Simulation summary

formula, method, remark, 0 K thermochemical limit for the reaction [eV]
the gas-phase ion-pair formation e⁻ + SiF3(OSiH3) → SiF3⁻ + SiH3O⁺ (rearranged) + e⁻, r2SCAN-D4//ωB97X-D3(BJ), not checked against measurements, 10.09